Crystal  Space group  System  Functional  Remark  Result
amorphous phase of In-Ga-Zn-O with 1:4:1 cation stoichiometry  -  H atom (neighbours Ga at 1.54 Å (which has 3 O); nearest O at 2.31 and 2.63 Å) at an O vacancy holding one H (charge -1; as H on metal; the missing O was bonded to 1 In and 2 Ga; nearest metals Ga at 1.5 Å, In at 1.6 Å, Ga at 2.3 Å, Ga at 3.3 Å and Zn at 3.6 Å)  DFT (r2SCAN)  such values missed their lab check, which had only other elements; a learned potential made the glass; metals trap two of the electrons, and in HSE06 such forms are almost never as stable as charge +1  C_Q(²H) 0.079 MHz; electric field gradient asymmetry parameter 0.09
the gas-phase dissociative electron attachment e⁻ + GaCl3(AsH3) → GaCl2(AsH3) + Cl⁻  -  -  B2GP-PLYP-D3(BJ)//ωB97X-D3(BJ)  not checked against measurements  thermochemical onset at 0 K 0.82 eV
decomposition step of surface-bound cyclic C(CF3)CHC(CF3)OSiHO to cyclic C(CF3)CHC(CF3)OSiO plus adsorbed H on Rh(111)  -  -  RPBE//rev-vdW-DF2  -  energy barrier for the surface reaction from the adsorbed initial state 0.06 eV
native oxide of Co metal (wurtzite CoO(0001) model, 5.7 bridging OH groups per nm²)  -  tetrakis(dimethylamido)hafnium adsorbed on a full inhibitor layer of butanethiol (bound by BuSH + OH* → C4H9S* + H2O; 5.7 per nm²), less one molecule per cell,, in-plane cell area 1.40 nm²  r²SCAN+rVV10  not checked against measurements  energy change on adsorption of the intact molecule (negative if bound) -0.57 eV
Mo single atom on defective free-standing 1H-WS2 monolayer with a seven-atom vacancy (1 W + its 6 S neighbours)  -  adsorbed state, 74-atom supercell of the sheet  HSE06+rVV10 on r²SCAN+rVV10 geometries  -  HOMO energy relative to the vacuum level on the atom's side -5.90 eV; LUMO energy relative to the vacuum level on the atom's side -5.19 eV
ordered Hf0.5Zr0.5O2  Pc, No. 7  Mg atom occupying a Hf lattice site, overall spin moment 1 μB when the defect charge is +1, 0 μB when it is 0, metastable arrangement when it is 0  hybrid DFT (HSE06)  the same atoms are lower as another defect; the host also self-traps holes; from an extrapolated curve; such barriers missed their lab check, and real ones can be far lower  classical h⁺ capture barrier (CCD curve crossing, q_initial = 0) 0.05 eV; Marcus hole-capture barrier, q = 0 0.06 eV
Lu2Ni12As7  P-6  r2SCAN structure  r²SCAN with spin–orbit coupling + Boltzmann transport with a constant mean free path  the same calculation in r2SCAN missed its lab check; so anisotropic that a polycrystal's value can lie far from the mean  1/(e·abs(mean RH)) at 295 K 0.700 ×10²² cm⁻³; ratio of Hall mobility to mean free path (in nm) at 295 K 3.25 cm²/(V s)
tetragonal (P42/nmc) HfO2 with Y on 6.25% of the cation sites and Nb on 6.25% of the cation sites  -  stress-free, one quasi-random Hf28Y2Nb2O64 cell  r²SCAN+rVV10  not checked against measurements  smallest of the three pseudocubic lattice parameters 5.065 Å; pseudocubic lattice parameter bpc, with apc ≤ bpc ≤ cpc 5.077 Å; longest pseudocubic lattice parameter 5.185 Å
crystalline Si3Ge (P-4m2) with 7.5×10²⁰ cm⁻³ of Sn impurities at 6.25% Ge-site occupancy  -  chemically ordered alloy, periodic neutral impurities, r2SCAN lattice of the undoped host, spin-orbit coupling neglected  HSE06 on r²SCAN geometries  not checked against measurements  number of free carriers each dopant contributes to the host bands 0.00; calculated band gap Eg of the undoped host 0.908 eV; calculated gap between occupied and unoccupied bands of the doped supercell at the sampled k-points 0.876 eV
the reaction Ru(cyclo[CH2CHCHCHCHCH])(C6H6)* → Ru(C6H6)* + cyclo[CH2CHCHCHCHCH]* on Ru/Si-terminated CsCl-type RuSi(110)  -  -  optB88-vdW//rev-vdW-DF2  this method puts whole depositions too far uphill  ΔE_rxn (species adsorbed separately) -1.30 eV
H2 adsorbed on bare Ru(0001)  -  coverage 0.99 per nm², intact  vdW-DF2  the same calculation in r2SCAN+rVV10 missed its lab check; partly dissociated, with a bond stretched by over 18%; at best metastable, as a reacted form is lower in r2SCAN+rVV10  adsorption energy, negative when adsorption is favourable -0.17 eV
interstitial H in amorphous InGaZnO4  -  168-atom sample no. 3, Fermi level at the conduction band minimum, against ½H2  DD-PBE0  a learned potential made the glass; the activation energy is too high, to judge by measurements  E_form,min + E_mig (long-range), charge +1 0.72 eV
amorphous In-Zn mixed oxide with a molar In-to-Zn ratio of 5:1  -  O atom (bonded to 3 In and 1 Zn at 2.08 to 2.26 Å), sample 2, generated by quenching, no defect introduced  HSE06 on r²SCAN geometries  such values missed their lab check; a learned potential made the glass; the sign means little, as η is near 1  ¹⁷O NMR quadrupolar coupling parameter C_Q -2.11 MHz
Si  Fd-3m, No. 227  decohesion at a (111) layer of nitrogen atoms substituting for silicon, N coverage 1.95 atoms nm⁻² or 1 per 4 primitive 1×1 cells, no net cell charge, cleavage through a 2.36 Å interlayer gap  r²SCAN+rVV10 on r²SCAN geometries  not checked against measurements; may depend on the slab's thickness; less certain, as the guest may lift the face's reconstruction  change in relaxed ideal work of fracture per N atom (energy at the new surface minus that in the bulk, negative if embrittling) -1.38 eV; relative change in relaxed work of separation with respect to the pure crystal -13.0 %; relaxed work of separation W_sep (both surfaces combined) 2.87 J m⁻²
2H-WS2  P63/mmc  interstitial F  DD-RSH-CAM  -  shortest F–S separation, defect charge +1 1.56 Å; shortest F–S separation, defect charge -1 2.46 Å
beta-Si3N4  P6_3/m, No. 176  complex formed by a Si-on-N antisite defect and a Ti atom occupying a Si lattice site, charge +3, Cs symmetry, local vibrational mode: the highest of 4, mainly a stretch of N-Si  DFT (r2SCAN)  may lie within the host's longitudinal optical band  modal KE fraction (N neighbour, 1.67 Å from defect Si) 0.65; proportion of the vibrational mode's kinetic energy localised on the silicon of the defect 0.12
gaseous tin tetraiodide (SnI4)  -  Sn atom (bonded to 4 I), isolated molecule  HSE06 ΔSCF on r²SCAN+rVV10 geometries  -  core-level Sn 3d5/2 binding-energy shift (relative to Sn bonded to 4 C in gaseous SnMe4) 2.65 eV
Be/Si co-substituted wurtzite GaN with cation-site fractions of 16.7% Be and 16.7% Si  -  stress-free, Ga32Be8Si8N48 SQS supercell, one configuration  DFT-PBEsol  not checked against measurements  lattice parameter a 3.088 Å; cell parameter c 5.022 Å
isolated neutral Cl–Rb diatomic system  -  classical trajectories on the repulsive branch of the lowest potential curve found, Rb impinging on stationary Cl, laboratory impact energy  scalar-relativistic r²SCAN  not checked against measurements  elastic stopping cross section at 341 eV 598 eV Å²; elastic stopping cross section at 1023 eV 1040 eV Å²; elastic stopping cross section at 3411 eV 1640 eV Å²; elastic stopping cross section at 10233 eV 2340 eV Å²
H atom transfer from adsorbed HCO to the Si-terminated TaSi2(10-12) surface, leaving CO*  -  -  rev-vdW-DF2  not checked against measurements  ΔE_rxn (species adsorbed separately) -0.15 eV
cation-codoped polar orthorhombic ZrO2 containing Gd (12.5% of cation sites) and Ta (12.5% of cation sites)  -  stress-free, Zr24Gd4Ta4O64 SQS supercell, one configuration  r²SCAN+rVV10  not checked against measurements; 4f levels left out  calculated band gap (counting any defect levels) 4.07 eV
trigonal Te  -  interstitial N atom  hybrid DFT (HSE06)  -  shortest N–Te separation, defect charge 0 2.00 Å; shortest N–Te separation, defect charge -1 1.94 Å
gas-phase oxidative addition Ru(tmm)(CO)2 + CH3CH2I → Ru(C2H5)(tmm)I(CO)2  -  tmm: trimethylenemethane  PW6B95-D3(BJ)//ωB97X-D3(BJ)  the same calculation in ωB97M-V missed its lab check on transition metals' reaction enthalpies; a species has a lower, rearranged form  ΔrH(298 K) -32.8 kJ mol⁻¹
Pt in place of one Mo atom 5.2 Å below the Mo(111) surface  -  -  RPBE on rescaled rev-vdW-DF2 geometries  the same calculation in rev-vdW-DF2 missed its lab check on pure metals  E_sub (Pt replacing Mo, solid Pt and Mo as references) 0.52 eV
polar orthorhombic (Pca21) HfO2 with Si on 6.25% of the cation sites  -  (001) film at -3% biaxial strain, one quasi-random Hf30Si2O64 cell, lowest unconstrained path found for polarization reversal in 32 formula units  r²SCAN+rVV10  -  V/N_cation at the transition state 31.72 Å³; calculated band gap (at the transition state) 4.83 eV
a free-standing (001) film of 2 cation layers cut from polar orthorhombic (Pca21) ZrO2  -  polar axis c, with 2 H2O taken up on each face and 1 × (H⁺ taken off on the positive face and H⁺ added on the negative face) per 27 Å² cell  r²SCAN+rVV10  not checked against measurements; sensitive to the arrangement of H  vacuum level step across the film (positive-polarization side minus negative-polarization side) 0.35 eV
MoN  Pnma, No. 62  Cu diffusion via vacancies, on the Mo site, paired with a V_Mo, axes b < c < a  DFT (r2SCAN)  not checked against measurements; the perfect host can distort, which makes this less sure; a structure wasn't relaxed in its final electronic state  vacancy–solute binding energy, positive for attraction 0.31 eV
N dangling bond (backed by two Si and one Ga) near the interface of Si3N4 on the polar faces of Al0.25Ga0.75N  -  1.4 Å into the amorphous Si3N4 from interface 1, the metal face, (0001), of Al0.25Ga0.75N against Si3N4, total charge 0, reaction: N• + H2 → N-H + H  RPBE  one path at one site in one model; not checked against measurements  forward reaction barrier 0.52 eV; reverse activation energy 0.20 eV; reaction energy ΔEr (EFS − EIS) 0.32 eV
step in which adsorbed CH3N(C)CH2C and adsorbed O react to give adsorbed CH3N(C)CHC and adsorbed OH on Ni(111)  -  -  rev-vdW-DF2  -  r(C···H) of the scissile bond in the transition structure 1.45 Å; H-O separation at the saddle point for the nascent bond 1.23 Å; magnitude of the TS imaginary frequency with the slab atoms held fixed 1492 1/cm; net adsorbate charge at the transition state from Bader analysis -1.30 e; zero-point energy correction to the forward activation energy -0.15 eV
neodymium-doped ZrO2, antipolar orthorhombic phase (Pbca), 12.5% of cation sites doped, 3.12% of oxygen sites vacant as compensation  -  stress-free, Zr28Nd4O62 SQS supercell, one configuration  HSE06 on r²SCAN+rVV10 geometries  not checked against measurements; the polar phase is strongly distorted; 4f levels left out  top of the occupied states relative to that of the polar Pca2_1 phase, anion-aligned -0.08 eV; conduction band minimum relative to that of the polar Pca21 phase (aligned at the anions) -0.07 eV
gaseous SnH2⁻  -  doublet, anion of: tin dihydride  ωB97X-D3(BJ)  -  stockholder (Hirshfeld) charge on Sn -0.59 e; net charge on each H atom from Hirshfeld population analysis -0.20 e; Hirshfeld spin density on Sn 0.95; Hirshfeld ρs per H atom 0.03
4H-SiC  P63mc  interstitial Ag, net spin 1 μB at charge 0 and 0 μB at charge -1, in a metastable form at charge 0  hybrid DFT (HSE06)  one charge is never the lowest (negative U); from an extrapolated curve; such barriers missed their lab check, and real ones can be far lower  classical h⁺ capture barrier (CCD curve crossing, q_initial = -1) 1.82 eV